Simulation summary

1. clean Ir(111) surface, C atom (bonded to H and 2 C, and to Ir of the surface; C-C 1.44 to 1.48 Å, C-surface Ir 2.16 Å) of intact adsorbed Ir(acac)3, coverage 0.63 per nm²: r²SCAN+rVV10 bond length C-H 1.09 Å, height above the adsorbate-free surface's top heavy atom 2.2 Å
2. monolayer Al2SeTe2 in the α-In2Se3 structure with atomic sequence Te–Al–Se–Al–Te from bottom to top, uniform polarization reversal at fixed lattice, starting with the fourfold metal below and sixfold above, s is the path length over all atoms: r²SCAN+rVV10 (remark: not checked against measurements) electrostatic potential step at s = 2.04 Å (vacuum above minus below) -0.19 V, electrostatic potential step at s = 2.29 Å (vacuum above minus below) 0.00 V
3. CuBiP2Se6 monolayer, CuInP2S6 structure type, relaxed from a polar start, dipole pointing up: r²SCAN (remark: not checked against measurements) lattice constant 6.597 Å, thickness between its outer atomic planes 3.59 Å, out-of-plane 2D polarization (positive upward) 2.43 pC/m, electrostatic potential step (vacuum above minus below) 0.275 V
4. wurtzite ZnO(10-10) slab with 4.5 hydrogen atoms adsorbed per square nanometer of its initially bare face, removal of one surface atom as H2O(g), 1.34 nm² cell: HSE06//r²SCAN+rVV10 (remark: not checked against measurements; an upper bound) removal energy (at the easiest site found, with any ligands taken from the surface) 0.99 eV
5. alpha-Al2O3 [R-3c], C on O's site next to Si on Al's site, charge 0, spin 1/2, about C1 symmetry, nucleus: C with 1 Si at 1.80 Å and 3 Al at 1.92 to 2.04 Å, part of the defect and with the most spin: r²SCAN on HSE06 geometries (remark: in a test radical the isotropic part was over 25% off the all-electron value) isotropic ¹³C hyperfine coupling a 90.0 MHz, axial ¹³C hyperfine coupling b (A∥ = a + 2b) 67.3 MHz
6. amorphous ternary oxide containing indium and zinc in a mole ratio of 1 to 2, Zn atom (bonded to 4 O; 2.35 Å from the defect) at an O vacancy holding two H (charge +2; as one H on metal and a hydroxyl; the missing O was bonded to 1 In and 3 Zn; nearest metals Zn at 1.9 Å, Zn at 2.0 Å, In at 2.2 Å, Zn at 2.2 Å and Zn at 2.8 Å): r²SCAN (remark: such values missed their lab check; a learned potential made the glass) quadrupole coupling C_Q of ⁶⁷Zn 30.9 MHz, field-gradient asymmetry η 0.52
7. bare Si0.5Ge0.5(100) in the p(2×2) buckled-dimer reconstruction, O atom (in C4H10AlO; bonded to C and Al, and to Si of the surface) of reacted AlMe2(OiPr) (split into C4H10AlO (on Ge and Si) and CH3 (on Si)), coverage 0.82 per nm²: r²SCAN+rVV10 (remark: one random arrangement of the alloy; other products may be lower) bond length O-C 1.48 Å, bond length O-Al 1.83 Å, bond length O-Si (to the surface) 1.81 Å, height above the adsorbate-free surface's top heavy atom 1.0 Å
8. rutile SnO2 [P42/mnm], In on Sn's site next to In on Sn's site, charge -1, spin 1/2, about Cs symmetry, nucleus: In with 6 O at 2.09 to 2.25 Å, part of the defect, 2.25 Å from the atom with the most spin: HSE06 (remark: the isotropic part lacks core polarization) isotropic ¹¹⁵In hyperfine coupling a -55.3 MHz, axial ¹¹⁵In hyperfine coupling b (A∥ = a + 2b) -1.87 MHz
9. aqueous conversion of [Ce(C5H7NO4)(H2O)5]⁺ (square antiprismatic, doublet, ligand bound by 1 amine N and 2 carboxyl O) to [Ce(C5H7NO4)(H2O)6]⁺ (tricapped trigonal prismatic, doublet, ligand bound by 1 amine N and 2 carboxyl O), balanced by liquid water; ligand, in any protonation state: L-glutamate: r²SCAN-D4/SMD//B3LYP-D4 with no outer waters (remark: not checked against measurements; Ce's f orbital was held fixed, which can move it by several kJ/mol) standard Gibbs energy change at 25 °C -0.3 kJ/mol
10. anatase TiO2 with 1 Pb for Ti and 2 interstitial H in 16 formula units, lowest arrangement found, stress-free, space group C2, the ideal anatase cell's axes a ≤ b: PBEsol on r²SCAN+rVV10 geometries (remark: this method missed its lab check) optical permittivity along a 6.50, optical permittivity along b 6.50, optical permittivity along c 6.09
11. dissociation of adsorbed AlF into adsorbed Al and F on the Al-terminated Ni2Al3(10-11) surface: rev-vdW-DF2 Al-F distance in the transition state (breaking bond) 2.73 Å, magnitude of the transition state's imaginary frequency (rigid slab) 48 cm-1, net Bader charge on the adsorbate in the transition state -0.78 e, zero-point correction to the forward barrier -0.02 eV
12. clean monoclinic ZrO2(-111) surface, surface Zr atom (bonded to 6 O, and to N of the adsorbate; 0.9 Å below the adsorbate-free surface's top heavy atom; one of 2 alike) beside intact adsorbed SiH(NMe2)3, coverage 0.75 per nm²: r²SCAN on r²SCAN+rVV10 geometries Bader charge of Zr (ground state) 2.62 e, range of the initial-state Zr 3d5/2 shifts over the like atoms (highest less lowest) 0.16 eV
13. the 180° domain wall on (010) in polar orthorhombic (Pca21) Hf0.375Zr0.625O2, with the tetragonal pattern reversed and the polar layers in register, which is locally Pbca, one random arrangement of 168 sites: HSE06 on r²SCAN+rVV10 geometries (remark: not checked against measurements) wall energy -9 mJ/m²
14. cell of 16 MgO formula units in the NaCl structure with 12 Be substituting for Mg, lowest arrangement found, stress-free, space group C2/m, pseudocubic axes a ≤ b ≤ c: LDA (remark: the same calculation in PBEsol on the r2SCAN+rVV10 structure missed its lab check; the rock-salt cell is probably only metastable; the structure is a saddle, not a minimum) optical permittivity along a 3.44, optical permittivity along b 3.44, optical permittivity along c 3.48
15. amorphous SiO2 with 4.1 OH per nm², Sb atom (in C2H5OSb; bonded to O, and to 2 O of the surface) of the adsorbed product of the step O-H* + O-Sb(OEt)2* → (O)2Sb(OEt)* + EtOH (earlier: Sb(OEt)3 binds at O-H and loses OEt as EtOH), coverage 0.69 per nm²: HSE06 ΔSCF on r²SCAN+rVV10 geometries (remark: its lab check passed, but had no case like this; one small patch, and a learned potential made the glass; the surface is metastable, as it has a lower form; its calibration, in a metal, may not carry over; the product may have lower forms; less sure, as electrons probably drifted into a level that the hole pulls down) core-level Sb 3d5/2 binding energy (from the vacuum level of the adsorbate-free surface, calibrated to one measured line) 536.55 eV
16. amorphous Ga-Zn oxide (Ga:Zn = 1:5), O atom (bonded to 4 Zn; 3.03 Å from the defect) at interstitial H (charge +1; as a hydroxyl; nearest metals Zn at 2.4 Å, Zn at 2.4 Å, Zn at 2.5 Å, Zn at 2.5 Å and Zn at 2.7 Å): r²SCAN (remark: not checked against measurements; a learned potential made the glass; without the cell's charged background, about 0.2 eV higher per unit of positive charge; with the core hole its sign may differ) initial-state O 1s binding-energy shift (relative to its element's mean in the defect-free film) 0.08 eV, initial-state O 1s binding-energy shift (relative to the same atom without the defect) 0.12 eV
17. amorphous In-Ga-Zn oxide (In:Ga:Zn = 5:1:3), O atom (bonded to 4 In; 3.51 Å from the defect) at an O vacancy holding one H (charge +1; as H on metal; the missing O was bonded to 4 In; nearest metals In at 2.0 Å, In at 2.0 Å, In at 2.3 Å, In at 3.6 Å and In at 3.6 Å): r²SCAN (remark: such values missed their lab check; a learned potential made the glass) quadrupole coupling C_Q of ¹⁷O 4.15 MHz, field-gradient asymmetry η 0.85
18. reaction MoH2(EtCp)2* → MoH(EtCp)2* + H* on Mo(110) precovered with 9.1 H per nm², 1.75 nm² cell: RPBE//rev-vdW-DF2 (remark: an adsorbate's ring lies on the surface, and has nearly left its metal) activation barrier from the adsorbed reactant 0.29 eV
19. Pt(111) clean surface, reaction WCl4* → WCl3* + Cl* (further dissociation; following WCl5 → WCl4* + Cl*; the grafted W is bonded to three Pt of the surface), 1.07 nm² cell: rev-vdW-DF2//r²SCAN+rVV10 (remark: not checked against measurements; its electronic state is in doubt) activation barrier 0.18 eV, reverse barrier 0.13 eV
20. CdTe, substitutional P on the Te site (P_Te): DD-RSH-CAM (remark: a charge may not be stable; this method missed its lab check) highest stable charge 1 e
21. 4H-SiC, pair made of substitutional Be on the Si site and substitutional B on the C site (Be_Si–B_C), 4H polytype, charge 0, spin 1/2, on the hexagonal site of Si and the quasi-cubic site of C, about Cs symmetry, nucleus: C with 1 Be at 1.82 Å and 3 Si at 1.86 to 1.88 Å, 3.19 Å from the atom with the most spin, mean of 2 alike: HSE06 (remark: this charge is never the stable one; probably depends on the cell's size) principal ¹³C hyperfine value (smallest in size) 1.73 MHz, principal ¹³C hyperfine value (middle in size) 2.03 MHz, principal ¹³C hyperfine value (largest in size) 27.5 MHz, core-polarization part of the isotropic ¹³C hyperfine coupling -9.88 MHz
22. interstitial hydrogen near the SiO2/Si(110) heterointerface, 3.0 Å into the amorphous SiO2 from interface 2, bonded to 1 O at charge +1, bonded to 1 Si at charge -1: TASK (remark: one site in one model; shallow levels aren't counted; its depth differs with its charge) stable charge with the Fermi level at the VBM of Si 1 e, stable charge with the Fermi level at the CBM of Si -1 e
23. gas-phase protolysis Ru(C2H5)Cp(CO)2 + CH3CH2OH → Ru(CH3CH2O)Cp(CO)2 + C2H6: transition-state theory with Eckart tunneling on PBE0-D3(BJ)//ωB97X-D3(BJ) (remark: the same calculation in ωB97M-V missed its lab check on rates) log10 of the rate constant in cm³ molecule⁻¹ s⁻¹ (100 °C, high-pressure limit) -42.6, log10 of the rate constant in cm³ molecule⁻¹ s⁻¹ (200 °C, high-pressure limit) -36.9, log10 of the rate constant in cm³ molecule⁻¹ s⁻¹ (300 °C, high-pressure limit) -33.1, log10 of the rate constant in cm³ molecule⁻¹ s⁻¹ (400 °C, high-pressure limit) -30.4
24. SiH3CH3* → CH3* + SiH3* step on a mixed Ni/Si-terminated NiSi(111) slab carrying 1.9 co-adsorbed acac per nm², 1.54 nm² cell, acac: acetylacetonate: harmonic transition-state theory on optB88-vdW//rev-vdW-DF2 (remark: the same calculation in rev-vdW-DF2 missed its lab check on clean surfaces' barriers; only an estimate, as no saddle converged) log10 of the forward rate constant in s⁻¹ (200 °C) -5.8, log10 of the forward rate constant in s⁻¹ (300 °C) -2.9, log10 of the forward rate constant in s⁻¹ (400 °C) -0.8, log10 of the backward rate constant in s⁻¹ (300 °C, per site at unit coverages) -9.5, log10 of the reaction probability per collision from the gas (300 °C, if the layer doesn't block it) -14.1